Simulation summary

r2SCAN+U gives SrV₄O₁₀ [P-1] a modulus of rigidity of 46 GPa and an E-modulus of 119 GPa.
GGA-PBEsol predicts that Ti₁₅MnC₁₃ [R3m] has a modulus of rigidity of 138 GPa and an E-modulus of 338 GPa.
r2SCAN+rVV10 predicts that Tl₂S (thallous sulfide) [P6₃/mmc] has a modulus of rigidity of 8 GPa and an E-modulus of 21 GPa.
r2SCAN+U predicts that Fr₂NiFeO₄ [P2₁/m] has a modulus of rigidity of 28 GPa and an E-modulus of 74 GPa.
r2SCAN+U gives CaFe₂O₃ [Pmmn] a modulus of rigidity of 31 GPa and an E-modulus of 81 GPa.
r²SCAN gives Sc6Ni8Ir8Si7 [Fm-3m] a modulus of rigidity of 92 GPa and an E-modulus of 240 GPa.
r²SCAN gives V2Pd3 [Immm] a modulus of rigidity of 73 GPa and an E-modulus of 190 GPa.
r2SCAN+rVV10 gives Pd₂SnS₁₂ [P1] a modulus of rigidity of 13 GPa and an E-modulus of 34 GPa.
r²SCAN predicts that Co₂TiSi [Fm-3m] has a modulus of rigidity of 117 GPa and an E-modulus of 298 GPa.
r²SCAN predicts that NaV₃O₅ [Cmcm] has a modulus of rigidity of 82 GPa and an E-modulus of 210 GPa.
r²SCAN gives Hf₂Ni₉Ge [R3m] a modulus of rigidity of 92 GPa and an E-modulus of 239 GPa.
r²SCAN predicts that BaSrLaMnSiHF₄ [R3m] has a modulus of rigidity of 33 GPa and an E-modulus of 84 GPa.